formula & symmetry & system & measured & theory & remark & polycrystalline shear wave velocity [km/s] & Debye temperature from elastic wave velocities [K] \\
\hline
PbTi$_4$O$_9$ & No. 5 & - & - & r2SCAN & - & 2.337 & 327.3 \\
AlB2-type manganese diboride & No. 191 & - & Debye temperature 630 K (calorimetric, low-temperature heat capacity) & r2SCAN & not the ground state & 4.488 & 739.5 \\
Al8N7As & Fmm2 & - & - & r2SCAN & - & 5.592 & 817.3 \\
half-Heusler TiPdGe & - & - & - & PBEsol & - & 2.728 & 354.6 \\
W$_2$VO$_6$ & No. 136 & - & - & r2SCAN & - & 3.807 & 572.6 \\
Mo$_2$FePt$_9$ & No. 123 & - & - & r2SCAN & - & 2.225 & 300.8 \\
IrPTe & No. 14 & - & - & PBEsol & - & 3.013 & 373.6 \\
MnZnF$_4$ & No. 15 & - & - & r2SCAN & - & 2.278 & 337.0 \\
Lu$_2$Co$_2$O$_3$Se$_2$ & No. 139 & - & - & PBEsol & not the ground state & 2.013 & 275.6 \\
Mg$_2$Al$_2$O$_5$ & No. 194 & - & - & PBEsol & - & 4.085 & 630.3 \\
LuZrSi$_2$ & No. 38 & at the lattice parameters of YLuSi$_2$ & - & r2SCAN & - & 2.995 & 357.8 \\
Sc$_2$AsSbO$_8$ & No. 65 & - & - & PBEsol & - & 4.400 & 651.5 \\
Pd3P2O8 & P-1 & - & - & PBEsol & - & 2.455 & 338.9 \\
RuBi$_2$ & No. 58 & - & - & PBEsol & - & 2.209 & 255.4 \\
Tl2SrZn2S4 & C2/m & - & - & PBEsol & - & 1.428 & 164.2 \\
MnGa$_2$Al$_6$ & No. 190 & - & - & PET-OMat-S (machine-learned potential) & doubtful: it relaxed to a cell whose proportions differ from the given one's by over 8% & 2.179 & 291.9 \\